DFT results

pyrite-type IrS₂(001) slab, d_slab = 5.7 Å by PBEsol => D(E) averaged from about 0.2 eV below to about 0.2 eV above E_F 0.892 states/eV per atom